Computed values

r2SCAN+rVV10 predicts that pyridine adsorbed on amorphous Al2O3 with 7.2 F per nm² (molecular adsorption, coverage 0.90 nm⁻²) (remark: one small patch, and a learned potential made the glass; the surface is metastable, as it has a lower form) has a shortest N(adsorbate)-Al(surface) bond length of 1.99 Å and a largest change in carbon-nitrogen bond length on adsorption of 0.011 Å.
rev-vdW-DF2 gives MeNH2 adsorbed on bare NiAl(110) (molecular adsorption, coverage 1.08 nm⁻²) a shortest N(adsorbate)-Al(surface) bond length of 2.09 Å.